DFT results

Compound; Case; Functional; Remark; Core-level In 3d binding-energy shift (relative to its element's mean in the defect-free film) [eV]
non-crystalline InGaZnO4; "In atom (with a share of the trapped electrons; neighbours O at 2.08, 2.12 and 2.30 Å; nearest metal Zn at 2.50 Å; 2.98 Å from the defect) at an O vacancy holding one H (charge -1; as H on metal; the missing O was bonded to 1 In and 3 Zn; nearest metals Zn at 1.7 Å, Zn at 1.9 Å, Zn at 2.6 Å, In at 3.1 Å and Ga at 3.3 Å)"; HSE06 ΔSCF on r²SCAN geometries; "not checked against measurements; a learned potential made the glass; metals trap two of the electrons, and in HSE06 such forms are almost never as stable as charge +1; without the cell's charged background, about 0.2 eV higher per unit of positive charge"; -0.15